Calculated properties

* silicon diselenide (SiSe2) (P21/c): r2SCAN+rVV10 energy above the hull (EAH) 0.0 meV atom⁻¹, E_coh 3.91 eV atom⁻¹, density 3.80 g/cm^3; vs observed: SiSe2 (Ibam): density = 3.65 g/cm³; SiSe2 (phase not stated): cohesive energy = 3.61 eV per atom (heats of formation)
* HgZnTe2 (P-4m2), N on Te's site, in the growth that favours it most: r2SCAN+rVV10 with HSE06 band edges defect formation energy E^f for a mid-gap Fermi level 3.22 eV
* cubic yttria, (111) face, outermost layer 3 O, subsurface 3 O and 3 O, from the bulk band edges: HSE06 E_vac − E_CBM 1.22 eV; vs observed: Y2O3 (Ia-3): electron affinity = 1.84 eV
* Ni3Ti-type Pd3Ti, dilute Si solute: r2SCAN (remark: it replaces Ti; with a chemical potential of -2.16 eV for the replaced atom) ΔH_sol (elemental solute reference) -1.05 eV
* SrCaSi (Pnma), Ca vacancy, in the growth that favours it most: r2SCAN with HSE06 band edges (remark: further charges may be stable) defect formation energy of the +3 charge state for EF at the valence band edge 1.51 eV, defect formation energy of the +2 charge state for EF at the valence band edge 1.80 eV, defect formation energy of the +1 charge state for EF at the valence band edge 2.27 eV, defect formation energy of the -2 charge state for EF at the valence band edge 2.68 eV
* scandium gallium nitride (ScGa3N4) (Cm), (010) face, outermost layer ScGa3N4, subsurface ScGa3N4: r2SCAN surface energy σ 1.59 J m⁻²
* hexagonal diamond Si (P63/mmc), Si vacancy: r2SCAN with HSE06 band edges (remark: In silicon so small a cell misses the pairing of the vacancy's bonds, so +1 comes out stable, which it isn't, and in r2SCAN the levels were 0.4 eV off) charge-state transition level (0/-) referenced to the VBM 0.47 eV, charge-state transition level (0/-) under the CBM 0.50 eV, charge-state transition level (-/2-) referenced to the VBM 0.78 eV, charge-state transition level (-/2-) under the CBM 0.20 eV
* Ag2Cu(NO3)4 (P-1), (100) surface, ending in 2 O (out of NO3) over NO, half a plane of O and N, from the bulk band edges: HSE06 E_vac − E_CBM 4.74 eV
* monoclinic gallium(III) oxide, C–Si defect pair (C_O–Si_Ga): PBE0 (remark: C_O–Si_Ga(+5) may not be converged) binding energy of the complex (positive if bound) for C_O[4+] + Si_Ga[+] -> (C_O-Si_Ga)[5+] -0.90 eV
* Na2Ca3Si6O16 (P-1), Ca vacancy, site 2i at 0.47 0.62 0.62, in the growth that favours it most: r2SCAN with HSE06 band edges defect formation energy E^f for a mid-gap Fermi level 1.67 eV
* BaBiClO2 (Cmcm), (101) face, outermost layer O, subsurface BaBiCl: r2SCAN surface energy σ 0.72 J m⁻²
* silver copper fluoride (AgCu3F9) (P21/m), (010) face, outermost layer 3 F, subsurface 3 Cu: r2SCAN work function 6.97 eV
* intermetallic Lu2In (P63/mmc), (10-10) face, outermost layer LuIn, subsurface 2 Lu: r2SCAN azimuthally averaged tensile surface stress 1.5 N/m
* Zn4Se3S (P-43m), Zn migration by the vacancy mechanism, charge: 2, path: the easiest: HSE06 on a learned potential's paths migration energy 1.15 eV
* InGaZnO4 (P2/m), Li on Zn's site next to a vacancy of Ga, an ordered alloy: HSE06 (remark: the host may rearrange around Li_Zn–v_Ga(+2); Li_Zn–v_Ga can rearrange into a lower defect; the host may rearrange around v_Ga(0); v_Ga can rearrange into a lower defect) binding energy of the complex (positive if bound) for p-type limit, EF = Ev 2.81 eV
* scandia (Sc2O3) (Ia-3), Br hopping between interstitial positions, bixbyite, singly negative: HSE06 (remark: In r2SCAN a form with the displaced host atom further from the guest, or the host further rearranged, lies up to 1.2 eV below the lowest compact form) migration barrier for 3D diffusion 1.70 eV
* magnesia (MgO), Ga–N defect pair (Ga_Mg–N_O): HSE06 (remark: Ga_Mg–N_O(+4) may not be converged; N_O(+4) may not be converged) binding energy of the complex (positive if bound) for p-type limit, EF = Ev -0.96 eV
* cobalt selenide (Co2Se) (Cmcm): r2SCAN+rVV10 ΔEf -0.07 eV atom⁻¹
* La3ONS2 (C2/m), S on O's site: r2SCAN with HSE06 band edges charge-state transition level (+/0) referenced to the VBM 0.56 eV, charge-state transition level (+/0) under the CBM 2.37 eV
* Zr0.5Hf0.5Ge2 (Cmcm), random alloy: r2SCAN V/N 18.0 Å³ per atom
* intermetallic Ba6Pd2Ag (P-31m), (0001) face, outermost layer half a plane of Ag, subsurface 3 Ba: r2SCAN azimuthally averaged tensile surface stress -0.1 N/m
* CdZn4Te4Se (Imm2), Cd on Zn's site, site 4d at 0 0.2 0.03, in the growth that favours it most: r2SCAN+rVV10 with HSE06 band edges defect formation energy of the 0 charge state for EF at the valence band edge 0.10 eV
* copper tantalum niobium selenide (Cu6TaNbSe8) (F-43m), Pr substitutional on Cu, Δμ at the growth limit of lowest defect ΔHf: r2SCAN with HSE06 band edges (remark: further charges may be stable) defect formation energy E^f for a mid-gap Fermi level 3.12 eV
* PdGeF6 (R-3), (01-12) surface, ending in F over 2 F: r2SCAN local magnetic moment of the topmost Pd atoms 1.42 μ_B
* La4N2Se3 (C2/c), N self-interstitial: HSE06 (remark: further charges may be stable) charge-state transition level (3+/+) referenced to the VBM 0.94 eV, charge-state transition level (3+/+) under the CBM 1.45 eV, charge-state transition level (+/-) referenced to the VBM 1.45 eV, charge-state transition level (+/-) under the CBM 0.94 eV, charge-state transition level (-/3-) referenced to the VBM 2.21 eV, charge-state transition level (-/3-) under the CBM 0.18 eV
* Cu2Al2Se3S (C2), (20-1) surface, ending in Cu over S and, on the other side, ending in Se over Al: r2SCAN mean specific surface energy 0.53 J m⁻², tensile surface stress averaged over both faces and all in-plane directions -0.2 N/m
* intermetallic ZrBe2 (P6/mmm), dilute V solute: r2SCAN (remark: it replaces Zr; Another defect let the crystal relax to a form that is 5 meV per atom lower, so the crystal may be unstable, though in a metal so small a gain may come from the sampling of k-points) solution energy E_sol at solute saturation 1.04 eV, relaxation volume ΔV_rel -11.1 Å³ per solute atom, magnetic moment of the solute atom 1.0 μ_B
* Mg0.633Zn0.367SiAs2 (I-42d), random alloy: r2SCAN V/N 22.7 Å³ per atom
* CuNb3O8 (P21/c), self-trapped electron: r2SCAN polaron stabilization energy 0.13 eV, level position below the CBM 0.42 eV, distortion energy E_dist 0.29 eV
* magnesium aluminum sulfide (Mg2Al2S5) (P-3m1), N substitutional on S, Wyckoff position 2d (1/3, 2/3, 0.39): r2SCAN+rVV10 with HSE06 band edges (remark: further charges may be stable) no. of unpaired electrons for defect charge 0 1, no. of unpaired electrons for defect charge -1 0.00
* 2H-tungsten disulphide, S-on-W antisite: HSE06 charge-state transition level (0/-) referenced to the VBM 0.93 eV, charge-state transition level (0/-) under the CBM 0.66 eV
* defect chalcopyrite manganese thiogallate: r2SCAN energy above the hull (EAH) 0.0 meV atom⁻¹, E_coh 3.88 eV atom⁻¹, density 3.50 g/cm^3; vs observed: MnGa2S4 (α, C2/c): density = 3.6 g/cm³ (X-ray density)